Simulation summary

orthorhombic TcFe₃Ga₂ (space group Cmmm) by r2SCAN => formation energy -0.03 eV/atom
tetragonal MnFeAl (space group P4/nmm) by r2SCAN => formation energy -0.19 eV/atom
orthorhombic Ta₂NbPd₃ (space group Pmma) by r2SCAN => formation energy -0.28 eV/atom
triclinic Ba₅Ir₄VO₁₈ (space group P1) by r2SCAN => formation energy -1.86 eV/atom
triclinic Zr₇Ta₈VC₁₆ (space group P1̄) by r2SCAN => formation energy -0.84 eV/atom
rhombohedral InSiSe₃ (space group R3̄) by r²SCAN+rVV10 => formation energy -0.62 eV/atom
PrTaO4 (space group P21/c) by r²SCAN+rVV10 => formation energy -3.51 eV/atom
triclinic La₂TaNb(PO₄)₄(SO₄)₂ (space group P1) by HSE06 => formation energy -2.48 eV/atom
monoclinic SrZrGe₂O₇ (space group C2) by r2SCAN => formation energy -2.66 eV/atom
Ta2W5Mo5 (space group C2/m) by r2SCAN => formation energy -0.09 eV/atom
SrPo (space group P1), no spin by r2SCAN => formation energy -1.67 eV/atom
rhombohedral CdAlSbSe (space group R3m) by r²SCAN+rVV10 => formation energy -0.51 eV/atom
hexagonal HfCrGe (space group P6̄2m) by r2SCAN => formation energy -0.48 eV/atom
tetragonal AgCuHgGeTe₄ (space group I4̄) by r2SCAN => formation energy -0.14 eV/atom
orthorhombic AuGeTe (space group Pmn2₁) by r²SCAN+D4 => formation energy -0.02 eV/atom
rhombohedral MoCr₇ (space group R3̄m), without spin polarization by r2SCAN => formation energy 0.28 eV/atom
orthorhombic Ca₂Pd₂Bi (space group Immm) by r²SCAN+rVV10 => formation energy -0.78 eV/atom
HfZn2Sn (space group P4/mmm) by r²SCAN+rVV10 => formation energy -0.25 eV/atom
orthorhombic ZnPt₃O₆ (space group Cmmm) by r2SCAN => formation energy -0.85 eV/atom
monoclinic Mo₉O₂₆ (space group P2/c) by r2SCAN => formation energy -2.09 eV/atom [experimental value: Mo9O26 (phase not stated): formation enthalpy = -6585.8 kJ/mol (298 K)]
orthorhombic MnCo₅ (space group Cmmm) by r2SCAN => formation energy 0.00 eV/atom
B20 CoGe (space group P2₁3) by r2SCAN => formation energy -0.02 eV/atom
antiperovskite Ca3PbO (space group Pm-3m) by r2SCAN => formation energy -1.77 eV/atom
tetragonal SrAl₂Te₄ (space group I422) by HSE06+D3 => formation energy -0.96 eV/atom